Computed values

* complex of Ru(C2H5)Cl3 with Zn(C2H5)Cl formed when RuCl4 and Zn(C2H5)2 exchange ligands in the gas phase, singlet spin state: ωB97X-D3(BJ) r_Ru–C (extra reactant–reactant bond) 2.34 Å, Ru-C MBO (additional reactant–reactant bond) 0.27, r_Ru–H (extra reactant–reactant bond) 1.87 Å, Ru-H MBO (additional reactant–reactant bond) 0.25, Cl–Zn bond length for the shorter additional bond between the two reactants 2.49 Å, Cl-Zn Mayer bond index for the shorter of the additional bonds between the reactant fragments 0.32
* gas-phase protolysis Ru(dmpd)2 + CH3OH → Ru(CH3O)(dmpd) + Hdmpd, Hdmpd: 2,4-dimethyl-1,3-pentadiene, dmpd: 2,4-dimethylpentadienyl: ωB97X-D3(BJ) length of the first reactant's ruthenium–carbon bond undergoing reaction 2.15 Å, BO_Mayer(Ru–C) of the reacting bond in reactant 1 2.79, Ru Hirshfeld charge (first reactant) 0.38 e, internuclear distance of the reacting H–O bond in the second reactant 0.96 Å, Mayer's bond order for the reacting hydrogen-oxygen bond in the second-listed reactant 0.98
* gaseous Ru(CO)(tBu-dad)⁻, doublet, anion of: carbonyl(1,4-di-tert-butyl-1,4-diazabutadiene)ruthenium: ωB97X-D3(BJ) centre-to-ligand Ru–C distance 1.834 Å, smallest ruthenium–nitrogen internuclear separation (central atom to ligand) 1.970 Å, longest Ru(center)–N(ligand) distance 2.025 Å, minimum bond angle θ(C–Ru–N) 102 °, largest ∠C–Ru–N 177 °, N–Ru–N valence angle 82 °